{"formula": "MgCaSr14", "sg": "P4/mmm", "case": "neutral Mg-on-Sr antisite defect (site 3 of 5), pure-element reservoirs, 32-atom supercell", "xc": "r2SCAN", "E_form [eV]": 0.2}